Simulation summary

| compound | symmetry | case | functional | calculated minimum direct band gap [eV] |
|---|---|---|---|---|
| zirconium(IV) sulfide | P6$_3$mc, No. 186 | -1.5% (0001) biaxial strain | optB86b-vdW | 1.612 |